DFT results

transition-state theory on optB88-vdW//r2SCAN+rVV10 predicts that WF6 adsorbed on a full inhibitor layer of bis(dimethylamino)dimethylsilane (bound by SiMe2(NMe2)2 → SiC4H12N* + C2H6N*; 1.3 per nm²), less one molecule per cell, on clean (110) facet of W (in-plane cell area 1.48 nm², pressure of the gas 10 Pa) (remark: not checked against measurements; with estimated vibrations) has a log10 of the equilibrium fractional coverage by the intact molecule, ignoring reactions (400 °C) of 0.0.
transition-state theory on optB88-vdW//r2SCAN+rVV10 predicts that the reaction [C7H7N]H* + Hf(NMe2)4 → [C7H7N]Hf(NMe2)3* + HNMe2 (Hf(NMe2)4 = tetrakis(dimethylamido)hafnium) at a full inhibitor layer of p-toluidine (bound by toluidine + OH* → C7H8N* + H2O; 4.2 per nm²) on amorphous HfO2 with 6.7 OH per nm² (1.19 nm² cell, gas at 10 Pa) (remark: not checked against measurements; from a constrained structure, not a true saddle; one patch of a glass that a learned potential made; the final products' energy is unknown; with estimated vibrations) has a log10 of the net rate per site in s⁻¹, ignoring competing reactions (150 °C) of -54.3, a log10 of the net rate per site in s⁻¹, ignoring competing reactions (250 °C) of -45.4 and a log10 of the net rate per site in s⁻¹, ignoring competing reactions (350 °C) of -39.3.
transition-state theory on optB88-vdW//r2SCAN+rVV10 predicts that the reaction [C8H17O3P]H* + Hf(NMe2)4 → [C8H17O3P]Hf(NMe2)3* + HNMe2 (Hf(NMe2)4 = tetrakis(dimethylamido)hafnium) at a full inhibitor layer of octylphosphonic acid (bound by OctPO3H2 + NH2* → PC8H18O3* + NH3; 4.3 per nm²) on amorphous Si3N4 with 4.3×10¹⁴ cm⁻² NH2 and 4.3×10¹⁴ cm⁻² NH (in-plane cell area 1.16 nm², pressure of the gas 10 Pa) (remark: not checked against measurements; from a constrained structure, not a true saddle; its edge-sharing tetrahedra may be unusually reactive; one patch of a glass that a learned potential made; the final products' energy is unknown; the slab has a lower form; with estimated vibrations) has a log10 of the net rate per site in s⁻¹, ignoring competing reactions (150 °C) of -49.1, a log10 of the net rate per site in s⁻¹, ignoring competing reactions (250 °C) of -41.0 and a log10 of the net rate per site in s⁻¹, ignoring competing reactions (350 °C) of -35.5.
transition-state theory on r2SCAN+rVV10 gives (dimethylamino)trimethylsilane adsorbed on bare cubic TaN(100), distorted (1.54 nm² cell) (remark: not checked against measurements; a structure isn't fully relaxed; the ideal slab's distortion is peculiar to this cell) a Arrhenius activation energy of molecular desorption (250 °C) of 1.34 eV, a log10 of the prefactor of molecular desorption in s⁻¹ (250 °C) of 19.9, a log10 of the rate constant of molecular desorption in s⁻¹ (150 °C) of 4.0, a log10 of the rate constant of molecular desorption in s⁻¹ (250 °C) of 7.0, a log10 of the rate constant of molecular desorption in s⁻¹ (350 °C) of 9.1 and a log10 of the rate constant of molecular desorption in s⁻¹ (450 °C) of 10.5.